Relaxed structures from a DFT study of CH3NCH2 adsorbed on Si-terminated MnP-type RhSi(011) (axes b < a < c) precovered with 12.6 Si per nm²

They can include metastable forms and reference structures, such as a clean host or a free molecule. Learned potentials proposed many of the starting structures, and made any amorphous part.

A slab (C2H5NRh48Si68), relaxed in rev-vdW-DF2 with the first 48 atoms held:
124
Lattice="13.2151 0 0 -5.5688 11.9845 0 0 0 25" pbc="T T F"
Si 12.645 1.027 6
Si 5.431 1.414 6
Si 7.949 4.023 6
Si 0.735 4.41 6
Si 3.253 7.019 6
Si 9.255 7.406 6
Si -1.443 10.016 6
Si 4.559 10.403 6
Rh 10.353 0.718 6.726
Rh 1.421 2.201 6.726
Rh 5.657 3.714 6.726
Rh 9.94 5.197 6.726
Rh 0.961 6.71 6.726
Rh 5.244 8.194 6.726
Rh -3.735 9.707 6.726
Rh 0.548 11.19 6.726
Rh 3.475 0.243 6.992
Rh 7.711 1.756 6.992
Rh -1.221 3.239 6.992
Rh 3.015 4.752 6.992
Rh 7.298 6.235 6.992
Rh -1.681 7.748 6.992
Rh 2.602 9.231 6.992
Rh 6.838 10.744 6.992
Si 3.701 2.543 7.718
Si 9.702 2.93 7.718
Si -0.995 5.539 7.718
Si 5.006 5.926 7.718
Si 7.524 8.535 7.718
Si 0.31 8.922 7.718
Si 2.828 11.531 7.718
Si -4.386 11.918 7.718
Si 0.161 2.173 8.795
Si 6.162 2.559 8.795
Si 8.68 5.169 8.795
Si 1.466 5.556 8.795
Si 3.984 8.165 8.795
Si -3.23 8.552 8.795
Si -0.712 11.161 8.795
Si 5.289 11.548 8.795
Rh 6.848 0.35 9.521
Rh 11.084 1.863 9.521
Rh 2.152 3.346 9.521
Rh 6.388 4.859 9.521
Rh -2.544 6.343 9.521
Rh 1.692 7.856 9.521
Rh 5.975 9.339 9.521
Rh -3.004 10.852 9.521
Rh 4.21 1.396 9.803
Rh 8.451 2.931 9.799
Rh -0.472 4.408 9.798
Rh 3.762 5.925 9.796
Rh 8.061 7.406 9.793
Rh -0.942 8.925 9.819
Rh 3.338 10.379 9.778
Rh 7.589 11.926 9.759
Si 9.101 0.71 10.512
Si 1.94 1.069 10.528
Si 4.451 3.691 10.499
Si 10.447 4.098 10.467
Si -0.283 6.721 10.517
Si 5.811 7.055 10.481
Si 8.256 9.711 10.483
Si 1.094 10.05 10.495
Si 4.718 9.368 11.544
Si 5.587 0.366 11.583
Si 11.598 0.779 11.559
Si 0.93 3.369 11.583
Si 6.932 3.802 11.647
Si 9.457 6.393 11.631
Si 2.232 6.791 11.59
Si -2.488 9.746 11.636
Rh 6.764 10.615 12.227
Rh 7.605 1.548 12.349
Rh -1.397 3.045 12.324
Rh 2.923 4.543 12.329
Rh 3.281 0.073 12.408
Rh 7.163 6.108 12.418
Rh 9.19 4.062 12.524
Rh 4.505 7.043 12.51
Rh -1.764 7.561 12.473
Rh 2.473 9.063 12.491
Rh -0.239 10.018 12.494
Rh 0.658 1.144 12.633
Rh 4.955 2.555 12.616
Rh 0.279 5.553 12.567
Rh 8.73 8.571 12.587
Rh 4.075 11.537 12.599
Si 6.366 8.419 13.246
Si 1.694 11.313 13.247
Si 9.935 1.821 13.344
Si 5.207 4.833 13.291
Si -2.046 5.295 13.3
Si -4.201 10.874 13.316
Si 2.639 2.383 13.36
Si 0.517 7.869 13.446
Si 1.982 5.442 14.323
Si -0.612 2.237 14.387
Si 5.515 10.426 14.368
Si 6.415 1.559 14.512
Si 3.208 7.631 14.483
Si 8.995 4.924 14.793
Si 7.616 6.857 14.824
Si -2.187 7.702 14.802
Si 3.197 10.066 14.76
Si -0.471 10.319 14.846
Si 7.229 11.929 14.819
Si -0.186 4.493 14.919
Si -2.264 11.721 14.875
Si 8.468 2.655 14.954
Si 5.245 6.399 15.03
Si 8.979 8.735 15.084
Si 4.052 1.951 15.223
C 0.4 7.915 15.418
N -0.831 8.679 15.73
Si 1.396 11.434 15.792
Si -2.171 5.55 15.858
H 0.339 6.913 15.879
H 1.257 8.432 15.888
Si -4.202 10.918 15.997
C -1.069 8.821 17.189
H -1.972 9.425 17.357
H -1.202 7.825 17.64
H -0.203 9.321 17.649

A slab (C2H5NRh48Si68), relaxed in rev-vdW-DF2 with the first 48 atoms held:
124
Lattice="13.2151 0 0 -5.5688 11.9845 0 0 0 25" pbc="T T F"
Si 12.645 1.027 6
Si 5.431 1.414 6
Si 7.949 4.023 6
Si 0.735 4.41 6
Si 3.253 7.019 6
Si 9.255 7.406 6
Si -1.443 10.016 6
Si 4.559 10.403 6
Rh 10.353 0.718 6.726
Rh 1.421 2.201 6.726
Rh 5.657 3.714 6.726
Rh 9.94 5.197 6.726
Rh 0.961 6.71 6.726
Rh 5.244 8.194 6.726
Rh -3.735 9.707 6.726
Rh 0.548 11.19 6.726
Rh 3.475 0.243 6.992
Rh 7.711 1.756 6.992
Rh -1.221 3.239 6.992
Rh 3.015 4.752 6.992
Rh 7.298 6.235 6.992
Rh -1.681 7.748 6.992
Rh 2.602 9.231 6.992
Rh 6.838 10.744 6.992
Si 3.701 2.543 7.718
Si 9.702 2.93 7.718
Si -0.995 5.539 7.718
Si 5.006 5.926 7.718
Si 7.524 8.535 7.718
Si 0.31 8.922 7.718
Si 2.828 11.531 7.718
Si -4.386 11.918 7.718
Si 0.161 2.173 8.795
Si 6.162 2.559 8.795
Si 8.68 5.169 8.795
Si 1.466 5.556 8.795
Si 3.984 8.165 8.795
Si -3.23 8.552 8.795
Si -0.712 11.161 8.795
Si 5.289 11.548 8.795
Rh 6.848 0.35 9.521
Rh 11.084 1.863 9.521
Rh 2.152 3.346 9.521
Rh 6.388 4.859 9.521
Rh -2.544 6.343 9.521
Rh 1.692 7.856 9.521
Rh 5.975 9.339 9.521
Rh -3.004 10.852 9.521
Rh 3.36 10.404 9.744
Rh 4.208 1.39 9.782
Rh 8.455 2.934 9.81
Rh -0.478 4.405 9.777
Rh 3.764 5.916 9.758
Rh 8.044 7.396 9.826
Rh -0.95 8.907 9.786
Rh 7.586 11.93 9.764
Si 1.064 10.083 10.44
Si 9.106 0.712 10.537
Si 1.941 1.065 10.546
Si 4.481 3.685 10.49
Si 10.445 4.096 10.496
Si -0.288 6.699 10.54
Si 8.242 9.722 10.461
Si 5.775 7.034 10.562
Si 5.605 0.404 11.588
Si 11.625 0.795 11.575
Si 0.908 3.363 11.564
Si 2.244 6.758 11.56
Si 4.777 9.374 11.559
Si -2.464 9.766 11.614
Si 6.935 3.83 11.678
Si 9.432 6.378 11.65
Rh 2.925 4.521 12.156
Rh 2.485 9.119 12.188
Rh -1.355 3.11 12.319
Rh 6.783 10.607 12.264
Rh 3.314 0.099 12.422
Rh 7.627 1.564 12.382
Rh -1.743 7.551 12.429
Rh 8.759 8.555 12.506
Rh -0.216 10.046 12.454
Rh 4.96 2.585 12.613
Rh 9.2 4.071 12.585
Rh 0.342 5.577 12.64
Rh 7.129 6.13 12.601
Rh 4.454 7.106 12.582
Rh 4.118 11.555 12.627
Rh 0.666 1.142 12.658
Si 1.717 11.297 13.204
Si 5.167 4.871 13.326
Si -2.036 5.347 13.305
Si 0.574 7.924 13.317
Si 6.425 8.356 13.335
Si -4.141 10.839 13.276
Si 9.999 1.809 13.437
Si 2.619 2.413 13.424
Si 2.727 7.964 14.321
Si -0.872 2.076 14.421
Si 1.981 4.629 14.396
Si 5.612 10.337 14.413
Si 6.473 1.479 14.523
Si 3.271 10.192 14.74
Si -2.019 11.361 14.741
Si 7.351 11.824 14.783
Si -0.32 4.303 14.853
Si 9.094 4.933 14.87
Si -1.946 7.779 14.882
Si 8.497 2.658 14.99
Si 3.91 5.966 14.967
Si 7.558 6.706 15.012
Si 9.038 8.559 14.994
Si -0.397 9.676 14.979
Si 4.16 1.645 15.08
Si 1.365 11.248 15.732
Si -2.047 5.59 15.888
Si -4.051 10.753 15.876
H 6.332 4.97 16.225
N 4.873 6.487 16.327
C 6.259 6.066 16.364
H 5.077 8.468 17.085
H 3.443 7.76 17.205
C 4.515 7.533 17.276
H 6.695 6.296 17.352
H 4.729 7.206 18.308

A slab (C2H5NRh48Si68), relaxed in rev-vdW-DF2 with the first 48 atoms held:
124
Lattice="13.2151 0 0 -5.5688 11.9845 0 0 0 25" pbc="T T F"
Si 12.645 1.027 6
Si 5.431 1.414 6
Si 7.949 4.023 6
Si 0.735 4.41 6
Si 3.253 7.019 6
Si 9.255 7.406 6
Si -1.443 10.016 6
Si 4.559 10.403 6
Rh 10.353 0.718 6.726
Rh 1.421 2.201 6.726
Rh 5.657 3.714 6.726
Rh 9.94 5.197 6.726
Rh 0.961 6.71 6.726
Rh 5.244 8.194 6.726
Rh -3.735 9.707 6.726
Rh 0.548 11.19 6.726
Rh 3.475 0.243 6.992
Rh 7.711 1.756 6.992
Rh -1.221 3.239 6.992
Rh 3.015 4.752 6.992
Rh 7.298 6.235 6.992
Rh -1.681 7.748 6.992
Rh 2.602 9.231 6.992
Rh 6.838 10.744 6.992
Si 3.701 2.543 7.718
Si 9.702 2.93 7.718
Si -0.995 5.539 7.718
Si 5.006 5.926 7.718
Si 7.524 8.535 7.718
Si 0.31 8.922 7.718
Si 2.828 11.531 7.718
Si -4.386 11.918 7.718
Si 0.161 2.173 8.795
Si 6.162 2.559 8.795
Si 8.68 5.169 8.795
Si 1.466 5.556 8.795
Si 3.984 8.165 8.795
Si -3.23 8.552 8.795
Si -0.712 11.161 8.795
Si 5.289 11.548 8.795
Rh 6.848 0.35 9.521
Rh 11.084 1.863 9.521
Rh 2.152 3.346 9.521
Rh 6.388 4.859 9.521
Rh -2.544 6.343 9.521
Rh 1.692 7.856 9.521
Rh 5.975 9.339 9.521
Rh -3.004 10.852 9.521
Rh 4.21 1.398 9.78
Rh 8.455 2.94 9.814
Rh -0.475 4.4 9.807
Rh 3.76 5.91 9.825
Rh 8.054 7.405 9.802
Rh -0.947 8.907 9.789
Rh 3.355 10.4 9.783
Rh 7.58 11.917 9.801
Si 8.234 9.724 10.45
Si 9.104 0.729 10.489
Si 1.942 1.083 10.512
Si 4.448 3.688 10.526
Si 10.455 4.086 10.497
Si -0.278 6.707 10.523
Si 5.771 7.062 10.514
Si 1.074 10.064 10.467
Si 5.595 0.392 11.563
Si 11.617 0.778 11.566
Si 0.956 3.392 11.601
Si 9.462 6.35 11.619
Si 2.255 6.758 11.576
Si 4.762 9.379 11.56
Si -2.471 9.756 11.591
Si 6.918 3.798 11.667
Rh 2.477 9.07 12.331
Rh 3.318 0.09 12.39
Rh 7.611 1.557 12.353
Rh -1.362 3.037 12.392
Rh 7.167 6.101 12.413
Rh -1.772 7.53 12.409
Rh -0.224 10.056 12.449
Rh 6.734 10.596 12.417
Rh 2.941 4.55 12.46
Rh 8.771 8.559 12.469
Rh 0.681 1.102 12.617
Rh 4.978 2.577 12.605
Rh 9.215 4.061 12.578
Rh 0.297 5.566 12.627
Rh 4.495 7.08 12.638
Rh 4.062 11.551 12.572
Si 6.49 8.339 13.183
Si 1.675 11.312 13.233
Si 9.955 1.813 13.312
Si 2.662 2.336 13.343
Si 0.532 7.928 13.287
Si -4.147 10.826 13.3
Si 5.248 4.876 13.395
Si -2.026 5.31 13.357
Si -0.444 2.227 14.409
Si 1.969 5.481 14.422
Si 5.417 10.719 14.411
Si 6.435 1.451 14.489
Si 2.912 7.759 14.452
Si -1.958 11.206 14.638
Si 7.763 6.492 14.682
Si 3.14 10.128 14.734
Si -2.018 7.714 14.869
Si 7.388 11.906 14.891
Si 8.552 2.478 15.025
Si -0.123 4.487 14.973
Si 9.229 4.716 14.989
Si 8.987 8.496 14.965
Si -0.349 9.496 15.009
Si 4.078 1.514 15.065
Si 5.214 7.801 15.112
C 5.523 4.95 15.312
H 6.123 4.095 15.675
N 6.208 6.219 15.702
H 4.541 4.905 15.821
Si 1.29 11.238 15.805
Si -4.013 10.676 15.898
Si -1.998 5.568 15.963
C 6.45 6.285 17.171
H 6.943 7.236 17.421
H 7.098 5.449 17.474
H 5.492 6.221 17.707

A slab (Rh48Si68), relaxed in rev-vdW-DF2 with the first 48 atoms held:
116
Lattice="13.2151 0 0 -5.5688 11.9845 0 0 0 25" pbc="T T F"
Si 12.645 1.027 6
Si 5.431 1.414 6
Si 7.949 4.023 6
Si 0.735 4.41 6
Si 3.253 7.019 6
Si 9.255 7.406 6
Si -1.443 10.016 6
Si 4.559 10.403 6
Rh 10.353 0.718 6.726
Rh 1.421 2.201 6.726
Rh 5.657 3.714 6.726
Rh 9.94 5.197 6.726
Rh 0.961 6.71 6.726
Rh 5.244 8.194 6.726
Rh -3.735 9.707 6.726
Rh 0.548 11.19 6.726
Rh 3.475 0.243 6.992
Rh 7.711 1.756 6.992
Rh -1.221 3.239 6.992
Rh 3.015 4.752 6.992
Rh 7.298 6.235 6.992
Rh -1.681 7.748 6.992
Rh 2.602 9.231 6.992
Rh 6.838 10.744 6.992
Si 3.701 2.543 7.718
Si 9.702 2.93 7.718
Si -0.995 5.539 7.718
Si 5.006 5.926 7.718
Si 7.524 8.535 7.718
Si 0.31 8.922 7.718
Si 2.828 11.531 7.718
Si -4.386 11.918 7.718
Si 0.161 2.173 8.795
Si 6.162 2.559 8.795
Si 8.68 5.169 8.795
Si 1.466 5.556 8.795
Si 3.984 8.165 8.795
Si -3.23 8.552 8.795
Si -0.712 11.161 8.795
Si 5.289 11.548 8.795
Rh 6.848 0.35 9.521
Rh 11.084 1.863 9.521
Rh 2.152 3.346 9.521
Rh 6.388 4.859 9.521
Rh -2.544 6.343 9.521
Rh 1.692 7.856 9.521
Rh 5.975 9.339 9.521
Rh -3.004 10.852 9.521
Rh 4.213 1.4 9.785
Rh 8.452 2.929 9.815
Rh -0.474 4.404 9.803
Rh 3.762 5.916 9.815
Rh 8.056 7.4 9.789
Rh -0.949 8.911 9.787
Rh 3.343 10.389 9.767
Rh 7.59 11.931 9.762
Si 9.101 0.705 10.536
Si 1.94 1.082 10.517
Si 4.447 3.688 10.527
Si 10.451 4.091 10.488
Si -0.29 6.718 10.517
Si 5.805 7.052 10.5
Si 8.249 9.716 10.464
Si 1.072 10.065 10.477
Si 4.744 9.381 11.546
Si 5.616 0.389 11.58
Si 11.617 0.797 11.571
Si 0.942 3.386 11.599
Si 9.44 6.373 11.631
Si 2.236 6.763 11.571
Si -2.487 9.749 11.605
Si 6.936 3.807 11.664
Rh 6.766 10.612 12.232
Rh 3.319 0.098 12.382
Rh 7.623 1.555 12.404
Rh -1.371 3.056 12.372
Rh 2.915 4.55 12.425
Rh 7.152 6.114 12.441
Rh -1.78 7.544 12.408
Rh 2.485 9.085 12.352
Rh 4.483 7.058 12.544
Rh 8.731 8.556 12.529
Rh -0.229 10.052 12.456
Rh 0.68 1.124 12.637
Rh 4.981 2.582 12.615
Rh 9.202 4.064 12.556
Rh 0.272 5.564 12.592
Rh 4.099 11.542 12.635
Si 1.702 11.286 13.245
Si 2.659 2.341 13.348
Si 5.212 4.841 13.337
Si -2.057 5.328 13.336
Si 0.553 7.918 13.302
Si 6.39 8.398 13.26
Si -4.159 10.845 13.283
Si 9.972 1.823 13.368
Si -0.548 2.212 14.417
Si 1.908 5.497 14.4
Si 5.589 10.415 14.386
Si 6.468 1.437 14.546
Si 3.06 7.698 14.467
Si -1.936 11.241 14.64
Si 3.244 10.061 14.731
Si 7.36 11.889 14.835
Si 9.019 4.878 14.86
Si 7.606 6.779 14.867
Si -2.003 7.741 14.874
Si 8.518 2.583 15.017
Si -0.207 4.489 14.95
Si 5.189 6.47 15.022
Si 9.046 8.614 14.999
Si -0.337 9.513 15.014
Si 4.115 1.535 15.059
Si 1.371 11.162 15.784
Si -2.129 5.579 15.895
Si -3.996 10.782 15.875
